First-principles data

Crystal; Space group; Functional; Result
Zr8N7 (zirconium nitride); #12; DFT-r2SCAN; "imaginary part of the interband dielectric function at 3 eV 5.1; imaginary part of the interband dielectric function at 5 eV 4.7"
CaGaSn2 intermetallic; #123; DFT-r2SCAN; "imaginary part of the interband dielectric function at 0.5 eV 125; imaginary part of the interband dielectric function at 0.75 eV 49; imaginary part of the interband dielectric function at 1 eV 40; imaginary part of the interband dielectric function at 1.25 eV 38; imaginary part of the interband dielectric function at 1.5 eV 35; imaginary part of the interband dielectric function at 2 eV 24"